{"formula": "Nb4AgS8", "sg": "R3m", "xc": "HSE", "largest absolute integrated magnetization in any Nb atomic sphere [μ_B]": 0.54}
{"formula": "C6H4N2O7U", "sg": "C2", "xc": "r2SCAN+rVV10", "bulk elastic modulus [GPa]": 19}
{"formula": "Al2CuO4", "sg": "I41/amd", "xc": "r2SCAN+U", "average QTAIM atomic volume of Cu [Å3]": 10.2, "average QTAIM atomic volume of Al [Å3]": 3.2, "average QTAIM atomic volume of O [Å3]": 12.2}
{"formula": "Al15Fe9O32", "sg": "C2", "xc": "r2SCAN+U", "bulk elastic modulus [GPa]": 204}
{"formula": "AlGa3Mg4Sr2", "sg": "P-4m2", "xc": "r²SCAN", "CIELAB lightness": 78, "a* (CIELAB colour)": 2, "CIELAB b*": 1, "chroma C*": 3}
{"formula": "C15H17N3O5", "sg": "P21", "xc": "r2SCAN+SOC", "valence-band spin-splitting energy [meV]": 0.00, "conduction-band spin splitting [meV]": 0.00}
{"formula": "Al4PtRuNi2", "sg": "R-3m", "xc": "r²SCAN", "DOS(EF) [per eV per atom]": 0.64}
{"formula": "BaCaGe3", "sg": "Cmcm", "xc": "r²SCAN", "reflectivity for light of wavelength 450 nm [%]": 39, "reflectivity for light of wavelength 550 nm [%]": 44, "reflectivity for light of wavelength 633 nm [%]": 39, "reflectivity for light of wavelength 650 nm [%]": 38}
{"formula": "Fe2TlCl8", "sg": "C2/m", "xc": "r2SCAN+U+rVV10", "effective mass of holes at 2° to the c-axis [m_0]": 1.6, "m*h,b [m_0]": 6.5, "effective hole mass along a direction tilted 2° from the normal to the b–c plane [m_0]": 17}
{"formula": "ZnK2Rb2P2", "sg": "R-3m", "xc": "r2SCAN+rVV10", "electric field gradient Vzz at Rb [×10²¹ V/m²]": -0.032, "Rb quadrupolar asymmetry parameter ηQ": 0.00, "Rb quadrupolar coupling magnitude [MHz]": 0.102, "highest pure quadrupole resonance frequency of rubidium [MHz]": 0.051, "electric field gradient Vzz at K [×10²¹ V/m²]": 3.24, "K quadrupolar asymmetry parameter ηQ": 0.00}
{"formula": "RhAgGeS4", "sg": "Imma", "xc": "HSE", "calculated minimum direct energy gap [eV]": 1.56, "calculated E_gap with SO coupling [eV]": 1.56}
{"formula": "KMnInBr4", "sg": "P21/m", "xc": "r2SCAN+U+rVV10", "atomic volume [A^3/atom]": 33.0}